Simulation summary

| compound | case | theory | effective coordination number (ECN) of Tb | average bond length lav of Tb [angstrom] | effective coordination number (ECN) of Hf | average bond length lav of Hf [angstrom] | effective coordination number (ECN) of O | average bond length lav of O [angstrom] |
|---|---|---|---|---|---|---|---|---|
| Tb-substituted m-phase HfO2 (P21/c) with a Tb cation fraction of 6.25% and a compensating O-vacancy fraction of 1.56% | stress-free, one quasi-random Hf30Tb2O63 cell | r2SCAN+rVV10 | 6.8 | 2.281 | 6.6 | 2.123 | 3.4 | 2.130 |